{"formula": "KBiHf2Se6", "sg": "P4/mmm", "xc": "MACE-MPA-0 (machine-learned potential)", "lowest zone-center optical phonon frequency (negative if imaginary) [cm⁻¹]": -74.38}